| Compound | Theory | net change in energy since the start [eV] |
|---|---|---|
| Si: the Si(001) surface with 1 B, 1 C, 1 Si and 1 H added, structure c4b8b2 | PBEsol | -0.04 |